Q: What does HSE06 (relaxed in HSE06) give for F on O's site in amorphous In-Ga-Zn oxide (In:Ga:Zn = 1:1:4) (at an O site originally bonded to Zn at 1.87 Å, Zn at 1.92 Å, Zn at 1.93 Å, In at 2.24 Å) (remark: a learned potential made the glass; not checked against measurements; one site in one model)?
A: The incorporation energy of ½F₂ into the O vacancy (initial charge 0, final charge +1, Fermi energy at the CBM, negative if exothermic) is -3.63 eV and the incorporation energy of ½F₂ into the O vacancy (initial charge +2, final charge +1, Fermi energy at the CBM, negative if exothermic) is -4.67 eV.

Task: estimate the r2SCAN meta-GGA result for a-InGaZnO (In:Ga:Zn = 2:1:3) with one O atom replaced by F (in place of an O atom that was bonded to two Zn (1.94, 1.97 Å) and two In (2.12, 2.27 Å)) (remark: a learned potential made the glass; not checked against measurements; one site in one model).
Answer: incorporation energy of ½F₂ into the O vacancy (initial charge 0, final charge +1, Fermi energy at the CBM, negative if exothermic) -4.63 eV and incorporation energy of ½F₂ into the O vacancy (initial charge +2, final charge +1, Fermi energy at the CBM, negative if exothermic) -3.86 eV